C2H4Ba2F2O6S2 (space group P21/c); r2SCAN+rVV10; minimum H–C interatomic distance 1.09 Å; minimum O–S interatomic distance 1.46 Å; minimum Ba–F interatomic distance 2.63 Å